r²SCAN gives Rh₆CoNi (Pmma, orthorhombic) ((2,2) superlattice) a DOS near EF (about ±0.4 eV) of 0.995 states/eV per atom, a spin polarisation in the vicinity of the Fermi level of -30.06 % and a maximum atom-resolved spin moment of 2.278 Bohr magnetons. PBEsol gives Au₂Zn₃Cu₃ (Pmmn, orthorhombic) ((2,2) superlattice) a DOS near EF (about ±0.4 eV) of 0.289 states/eV per atom. BLYP predicts that MoNi₃Cu₄ (P4̄m2, tetragonal) has a DOS near EF (about ±0.4 eV) of 0.986 states/eV per atom and a maximum atom-resolved spin moment of 0.000 Bohr magnetons. rSCAN predicts that ZrNiAuSi₂ (I4̄m2, tetragonal) has a DOS near EF (about ±0.4 eV) of 0.358 states/eV per atom. LDA gives A15 V₃Ni a DOS near EF (about ±0.4 eV) of 1.345 states/eV per atom. WC predicts that In₂N (P6₃mc, hexagonal) has a DOS near EF (about ±0.4 eV) of 0.258 states/eV per atom. r²SCAN gives SrMgNiPdSi₂ (P2/c, monoclinic) ((2,2) superlattice) a DOS near EF (about ±0.4 eV) of 0.420 states/eV per atom. BEEF-vdW gives RuSiTe₄ (Pca2₁, orthorhombic) ((2,2) superlattice) a DOS near EF (about ±0.4 eV) of 0.391 states/eV per atom. TASK gives SrLiIn2Sn (I4mm) a DOS near EF (about ±0.4 eV) of 0.143 states/eV per atom. AM05 gives TaNb₅ (P3̄m1, trigonal) a DOS near EF (about ±0.4 eV) of 1.404 states/eV per atom. BEEF-vdW predicts that Ta₂SiGe₃ (Amm2, orthorhombic) has a DOS near EF (about ±0.4 eV) of 0.284 states/eV per atom. r²SCAN predicts that CsCl-type MnRh has a DOS near EF (about ±0.4 eV) of 0.803 states/eV per atom, a spin polarisation in the vicinity of the Fermi level of 64.14 % and a maximum atom-resolved spin moment of 3.778 Bohr magnetons. When MnRh (tetragonal CuAu (L1_0) type, P4/mmm) is measured, the ordered moment is 2.3 μB (for Mn, 77 K, neutron diffraction). HSEsol gives YbNiPtAs₂ (Cmme, orthorhombic) ((1,1) superlattice) (remark: doubtful) a DOS near EF (about ±0.4 eV) of 0.329 states/eV per atom. PBEsol predicts that Y2Co3RuSi4 (P-4m2) has a DOS near EF (about ±0.4 eV) of 0.597 states/eV per atom and a spin polarisation in the vicinity of the Fermi level of 3.50 %. r²SCAN gives BaSrAu2Si2 (P-6m2) (1 + 1 superlattice) a DOS near EF (about ±0.4 eV) of 0.568 states/eV per atom. PBEsol gives YAgSi (P6₃/mmc, hexagonal) a DOS near EF (about ±0.4 eV) of 0.414 states/eV per atom.